- BaEuAu2 (Pmn21): DFT (r2SCAN) resistivity times mean free path along worst axis 44.8 ×10⁻¹⁶ Ω m²
- ZnAl5 (Cm): DFT (r2SCAN) resistivity times mean free path along worst axis 6.48 ×10⁻¹⁶ Ω m²
- Zr2Rh3Ge (P63/mmc): DFT (r2SCAN) resistivity times mean free path along worst axis 22.8 ×10⁻¹⁶ Ω m²
- CaZnGe (P63/mmc): DFT (r2SCAN) resistivity times mean free path along worst axis 43.0 ×10⁻¹⁶ Ω m²
- Mg8IrAu2 (C2/m): DFT (r2SCAN) resistivity times mean free path along worst axis 19.2 ×10⁻¹⁶ Ω m²
- Zr2AgZn (P4mm): DFT (r2SCAN) resistivity times mean free path along worst axis 20.1 ×10⁻¹⁶ Ω m²
- Gd2Ir2Cu (Immm): DFT (r2SCAN) resistivity times mean free path along worst axis 17.7 ×10⁻¹⁶ Ω m², spin polarisation of current -1 %
- Ti4Fe3Co2 (P-3m1): DFT (r2SCAN) resistivity times mean free path along worst axis 19.6 ×10⁻¹⁶ Ω m², spin polarisation of current 44 %
- Mg5RuZn6 (Cmmm): DFT (r2SCAN) resistivity times mean free path along worst axis 25.5 ×10⁻¹⁶ Ω m²
- SmMnSi (P4/nmm): DFT (r2SCAN) resistivity times mean free path along worst axis 162 ×10⁻¹⁶ Ω m²
- Sr3Ir2As4 (C2/m): DFT (r2SCAN) resistivity times mean free path along worst axis 92.5 ×10⁻¹⁶ Ω m²
- ZrTiNb14 (Cmmm): DFT (r2SCAN) resistivity times mean free path along worst axis 8.65 ×10⁻¹⁶ Ω m²
- TiNb14In (P4/mmm): DFT (r2SCAN) resistivity times mean free path along worst axis 8.54 ×10⁻¹⁶ Ω m²
- CaAlSi2 (Pnma): DFT (r2SCAN) resistivity times mean free path along worst axis 32.0 ×10⁻¹⁶ Ω m²
- Zr3Ti4 (P63/m): DFT (r2SCAN) resistivity times mean free path along worst axis 25.9 ×10⁻¹⁶ Ω m²
- Cs4PaO5 (I4): r²SCAN+rVV10 resistivity times mean free path along worst axis 161 ×10⁻¹⁶ Ω m², spin polarisation of current -100 %
- Ca2Sc2Sb2P (I4/mmm): r²SCAN+rVV10 resistivity times mean free path along worst axis 134 ×10⁻¹⁶ Ω m²
- Mg4SnSb (P4/mmm): DFT (r2SCAN) resistivity times mean free path along worst axis 18.1 ×10⁻¹⁶ Ω m²
- Ba2InAl (Amm2): DFT (r2SCAN) resistivity times mean free path along worst axis 73.1 ×10⁻¹⁶ Ω m²
- CaZrPt2Ga2 (P-3m1): DFT (r2SCAN) resistivity times mean free path along worst axis 15.1 ×10⁻¹⁶ Ω m²
- Cs2IrI2Br4 (I4/mmm): r²SCAN+rVV10 resistivity times mean free path along worst axis 76.0 ×10⁻¹⁶ Ω m², spin polarisation of current -100 %
- Zr4ZnSnC2 (P-6m2): DFT (r2SCAN) resistivity times mean free path along worst axis 76.6 ×10⁻¹⁶ Ω m²
- AuBiAs (P3m1): DFT (r2SCAN) resistivity times mean free path along worst axis 11.6 ×10⁻¹⁶ Ω m²
- BaNiCuSb2 (I-4m2): DFT (r2SCAN) resistivity times mean free path along worst axis 29.1 ×10⁻¹⁶ Ω m²
- CaLaNi8B2 (P6/mmm): DFT (r2SCAN) resistivity times mean free path along worst axis 41.6 ×10⁻¹⁶ Ω m²
- La6Ni2Rh (P21/c): DFT (r2SCAN) resistivity times mean free path along worst axis 36.7 ×10⁻¹⁶ Ω m²
- La2CrIr3As4 (P-4m2): DFT (r2SCAN) resistivity times mean free path along worst axis 119 ×10⁻¹⁶ Ω m²
- Y2Cu7In3 (P2/m): DFT (r2SCAN) resistivity times mean free path along worst axis 17.2 ×10⁻¹⁶ Ω m²
- Sr2Pt4AgSn3 (P-4m2): DFT (r2SCAN) resistivity times mean free path along worst axis 26.0 ×10⁻¹⁶ Ω m²
- Y2Rh2Ge (C2/c): DFT (r2SCAN) resistivity times mean free path along worst axis 32.4 ×10⁻¹⁶ Ω m²
- MgCoSi2 (Cmcm): DFT (r2SCAN) resistivity times mean free path along worst axis 20.7 ×10⁻¹⁶ Ω m²
- Ag3Sc3AlSe8 (R-3m): DFT (r2SCAN) resistivity times mean free path along worst axis 43.5 ×10⁻¹⁶ Ω m²